Computed values

| formula | symmetry | case | theory | remark | result |
|---|---|---|---|---|---|
| amorphous SiO₂ film surface with an areal OH density of 4.1/nm² | - | reaction O-[C3H9Si]* + Ta(NMe2)5 → O-Ta(NMe2)4* + [C3H9Si]NMe2 (Ta(NMe2)5 = pentakis(dimethylamido)tantalum) at a full inhibitor layer of (dimethylamino)trimethylsilane (bound by SiMe3(NMe2) + H* → SiC3H9* + C2H7N; 2.8 per nm²), less one molecule per cell,, supercell area of 1.45 nm² | r2SCAN+rVV10 | not checked against measurements; one patch of a glass that a learned potential made; the slab has a lower form | final-state energy with products adsorbed, relative to reactants at infinite separation -0.52 eV; overall reaction energy, separated reactants to separated products -0.04 eV |
| gas-phase reaction InH2(NHMe) → InH + MeNH2 | - | - | ωB97M-V//PBE0-D3(BJ) | not checked against measurements | reaction enthalpy ΔHr at T = 298 K 25.7 kJ/mol; reaction free energy at 298 K and 1 bar -13 kJ/mol; reaction free energy at 500 K and 1 bar -39 kJ/mol; reaction free energy at 700 K and 1 bar -64 kJ/mol |
| m-Hf₀.₅Zr₀.₅O₂ (-101) slab in vacuum (P21/c, 5 cation layers) | - | interleaved Hf and Zr atomic planes, adsorbate-free | HSE06 on r2SCAN+rVV10 geometries | not checked against measurements; the k-mesh can miss a band edge | electron affinity from the bulk band edge for the surface with the higher vacuum level 2.45 eV; E_vac − E_CBM(bulk) at the face with the lower vacuum level 2.41 eV |
| Langmuir–Hinshelwood step acac(a) + NH₃(a) → Hacac(a) + NH₂(a) over Co(0001) | - | Hacac: acetylacetone (enol), acac: acetylacetonate | r2SCAN+rVV10//rev-vdW-DF2 | the same calculation in rev-vdW-DF2 missed its lab check | activation energy relative to the separately adsorbed reactants 1.30 eV |
| dissociation step *RhO(CH₂CHCH₂) → *RhO + *CH₂CHCH₂ on the (111) facet of Rh | - | - | optB88-vdW//rev-vdW-DF2 | this method puts whole depositions too far uphill | ΔE_rxn (species adsorbed separately) 0.41 eV |
| gaseous NBr2 | - | name: nitrogen dibromide | binary-encounter-Bethe (BEB) theory on Hartree-Fock orbitals with an ωB97M-V threshold | not checked against measurements | total electron-impact ionization cross section at 70 eV 9.32 Å²; total electron-impact ionization cross section at 100 eV 8.88 Å²; total electron-impact ionization cross section at 200 eV 6.83 Å²; total electron-impact ionization cross section at 500 eV 3.90 Å²; total electron-impact ionization cross section at 1000 eV 2.34 Å² |
| the reaction Ir(MeCp)(cod)* + O* → Ir(cyclo[C(CH2)CHCHCHCH])(cod)* + OH* on Ir(111) | - | cod: 1,5-cyclooctadiene | harmonic transition-state theory on rev-vdW-DF2 | this method missed its lab check on barriers | log10 of the forward rate constant in s⁻¹ at 200 °C, per site at unit coverages 1.6; log10 of the forward rate constant in s⁻¹ at 300 °C, per site at unit coverages 3.5; log10 of the forward rate constant in s⁻¹ at 400 °C, per site at unit coverages 4.8; base-10 logarithm of the per-site reverse rate constant in s⁻¹ at 300 °C and unit coverages -17.1 |
| H-covered 4H-SiC(000-1) surface with steps one bilayer high | - | reaction SiH2(g) + H* → SiH3* (insertion in a surface bond) at a surface Si atom at a step's edge, surface supercell of 2.62 nm² | transition-state theory on RPBE//r2SCAN+rVV10 | not checked against measurements | log10[k(1100 °C)/s⁻¹], starting from the adsorbed state 11.8; log10[k(1350 °C)/s⁻¹], starting from the adsorbed state 11.9; log10[k(1600 °C)/s⁻¹], starting from the adsorbed state 12.0 |
| amorphous InGaZnO4 (cooled at 3 K/ps) | - | Ga atom (bonded to 4 O; 2.71 Å from the defect) at an O vacancy (charge +2; the missing O was bonded to 3 Ga; nearest metals Ga at 1.7 Å, Ga at 2.1 Å, Ga at 2.7 Å, Ga at 2.7 Å and In at 3.3 Å) | r²SCAN | such values missed their lab check; a learned potential made the glass; includes a lasting rearrangement of the glass | ⁷¹Ga quadrupole coupling constant (C_Q) 20.0 MHz; quadrupole asymmetry parameter η 0.68 |
| the gas-phase reaction Mg(acac)2(NCMe) → Mg(acac)2 + MeCN | - | NCMe: acetonitrile, acac: acetylacetonato | a collision-limit estimate on PBE0-D3(BJ) | not checked against measurements; at the collision or kT/h limit | log10 k∞ (s⁻¹), upper bound, 200 °C 13.0 |
| NH₂/Ge(100)-(2×1)-H (one H bonded to each dimer atom) | - | 0.78 intact molecules per nm² | rev-vdW-DF2//r2SCAN+rVV10 | not checked against measurements; at best metastable, as a reacted form is lower in r2SCAN+rVV10; a bond of the surface opens | adsorption energy (negative if bound) -1.40 eV |
| clean W(110) | - | reaction Hf(NMe2)4 → C8H23HfN4* + H* (by C-H scission; Hf(NMe2)4 = tetrakis(dimethylamido)hafnium) at a full inhibitor layer of aniline (bound by aniline → C6H6N* + ½ H2; 2.0 per nm²), surface cell area 1.48 nm², p = 10 Pa | transition-state theory on optB88-vdW//r2SCAN+rVV10 | not checked against measurements; its electronic state is in doubt; with estimated vibrations | Arrhenius activation energy referenced to the adsorbed state at 250 °C 0.47 eV; log10 of the rate constant from the adsorbed state in s⁻¹ at 250 °C 4.0 |
| aqueous-phase complex formation step [Cu(H₂O)₄]⁺ + I⁻ ⇄ [CuI(H₂O)₃] + H₂O | - | - | ωB97M-V/SMD//B3LYP-D4 with no outer waters | this method missed its lab check; the method's mean absolute error on like measurements is 8.1 log units | log K for binding at 25 °C 9.2; standard Gibbs free energy change for the reaction at 25 °C -52.5 kJ/mol |
| N in place of one Si atom 4.5 Å below the Si-terminated hexagonal MoSi2(10-11) surface | - | N displaced from the lattice site after relaxation | rev-vdW-DF2 | this method missed its lab check on pure metals | substitutional impurity formation energy (μ_N set by gaseous NH₃ minus 3/2 H₂, μ_Si by bulk solid Si) 3.53 eV |
| 3C-SiC:As (F-43m, [As] = 1.8×10²¹ cm⁻³, 3.7% of Si sites) | - | periodically repeated neutral dopants, lattice constants fixed at the undoped r2SCAN values, no SOC | HSE06 on r2SCAN geometries | this method missed its lab check | calculated shift in bandgap energy from the undoped to the doped crystal (host-like band edges) -0.069 eV |
| amorphous Al2O3 with 7.2 OH per nm² | - | reaction C2H5O* + H2 → EtOH + H* at a full inhibitor layer of ethanol (bound by EtOH + OH* → C2H5O* + H2O; 5.4 per nm²), 1.11 nm² cell, gas at 10 Pa | transition-state theory on rev-vdW-DF2//r2SCAN+rVV10 | r2SCAN+rVV10 missed its lab check on layers' densities and losses; one patch of a glass that a learned potential made; the loss may only thin the layer; the reference surface relaxed to a lower form; the slab has a lower form | log₁₀ of the net reaction rate per surface site (s⁻¹) at 150 °C, side reactions ignored -16.0; log₁₀ of the net reaction rate per surface site (s⁻¹) at 250 °C, side reactions ignored -11.7; log₁₀ of the net reaction rate per surface site (s⁻¹) at 350 °C, side reactions ignored -9.2; log₁₀ of the net reaction rate per surface site (s⁻¹) at 450 °C, side reactions ignored -7.6 |
| a regular Al-O bond near the interface of amorphous Al2O3 on β-Ga2O3(-201) | - | 1.7 Å into the amorphous Al2O3 from interface 1, total charge 0, reaction: among the atoms of Al-O + H2, a step that breaks Al-O and forms Al-H | HISS | one path at one site in one model; an end point may not be fully relaxed; the path dips below its start; not checked against measurements | initial-state energy, EIS, with the lone neutral site and H₂ in the gas phase as the energy zero 2.37 eV |
| amorphous HfO2 with 6.7 OH per nm² | - | reaction O-H* + Ru(EtCp)(dmpd) → O-Ru(dmpd)* + EtCpH (Ru(EtCp)(dmpd) = (2,4-dimethylpentadienyl)(ethylcyclopentadienyl)ruthenium), 1.19 nm² cell, gas at 10 Pa | transition-state theory on r2SCAN+rVV10 | this method missed its lab check on sticking probabilities; crowded by its periodic images; one patch of a glass that a learned potential made; with estimated vibrations | log₁₀ of the net reaction rate per surface site (s⁻¹) at 150 °C, side reactions ignored -11.5; log₁₀ of the net reaction rate per surface site (s⁻¹) at 250 °C, side reactions ignored -8.4; log₁₀ of the net reaction rate per surface site (s⁻¹) at 350 °C, side reactions ignored -7.4; log₁₀ of the net reaction rate per surface site (s⁻¹) at 450 °C, side reactions ignored -6.7 |
| decomposition of surface-bound CH₂C(CH₂)CHO to surface-bound CH₂C(CH₂)CO and hydrogen adatom on Ru(10-11) | - | - | r2SCAN+rVV10//rev-vdW-DF2 | not checked against measurements | ΔE_rxn (species adsorbed separately) -0.23 eV |
| HfF₄(100) surface | - | reaction Hf* + 4 F* + 2 Al(CH3)3(g) → Hf vacancy + HfF2(CH3)2(g) + 2 AlF(CH3)2(g) at a top Hf atom (originally bonded to 6 F), cell area 1.52 nm² | rev-vdW-DF2//r2SCAN+rVV10 | r2SCAN+rVV10 missed its lab check on which materials etch | overall reaction energy per removed atom 3.06 eV |
| reaction Ti(N(CH3)2)(NH3)* → Ti(N(CH3)2)(NH2)* + H* on N/Ti-terminated TiN(100) | - | - | rev-vdW-DF2 | this method missed its lab check; the barrier may be too low, as DFT didn't follow the whole path | activation energy (Ea) relative to the adsorbed reactant state 0.39 eV |
| gaseous Mo(O2CH)2 | - | name: bis(formato)molybdenum | CCSD(T)//ωB97X-D3(BJ) | not checked against measurements | vertical ionization energy 8.71 eV; AIE 8.02 eV |
| zirconium(IV) oxide (ZrO₂) | P4₂/nmc | tetragonal structure, in tension along [001], other stresses relaxed | r²SCAN | - | true stress at 1% tensile strain 2.71 GPa; true stress at 2.5% tensile strain 6.21 GPa |
| gas-phase dissociation IrCp(CO)(PF3) → Ir(CO)(PF3) + Cp | - | - | ωB97M-V//ωB97X-D3(BJ) | not checked against measurements | bond dissociation energy at 0 K 4.25 eV |